Computed values

Crystal; Symmetry; Functional; Log moment slope with log volume; Hydrostatic bulk modulus [GPa]
V₄Ru₅In; P4/mmm; DFT-r2SCAN; 2.80; 222
YMnCoGe2; I-4m2; DFT-r2SCAN; 1.47; 99.6
Ti₂VPtN; P4/mmm; DFT-r2SCAN; 1.38; 217
Sc₄Co₂CuGa; R-3m; DFT-r2SCAN; 1.24; 93.5